Calculations on the reaction PH3(g) → PH2* + H* (dissociative adsorption) at facing atoms of two dimer rows (bare Si and bare Si) on clean Si(001) 2×1 (2.36 nm² surface cell) with rev-vdW-DF2//r²SCAN+rVV10 (remark: not checked against measurements) yield an adsorption energy before reaction (negative if bound) of -1.14 eV.